{"compound": "IrPS", "space_group": "P213", "system": "+2.4% uniaxial strain along [001]", "method": "hybrid DFT (HSE06)", "lowest zone-center optical phonon frequency (negative if imaginary) [cm-1]": 139.5}
{"compound": "Al2AuTi3", "space_group": "P4/mmm, No. 123", "method": "DFT (LDA)", "formation energy per atom [eV per atom]": -0.44}
{"compound": "BaSrCa2Li", "space_group": "P4/mmm", "method": "DFT-PBEsol", "remark": "without LO-TO splitting", "highest-frequency Γ mode without LO–TO splitting [cm-1]": 320}
{"compound": "chalcostibite copper antimony disulfide", "space_group": "Pnma, No. 62", "system": "biaxially strained by +2.4% in the (100) plane, cell otherwise fixed", "method": "DFT (r2SCAN)", "mean nearest-neighbor separation [Å]": 2.334, "minimum distance from S to its nearest neighbors [Å]": 2.295, "distance from sulfur to the furthest atom in its first coordination sphere [Å]": 2.424}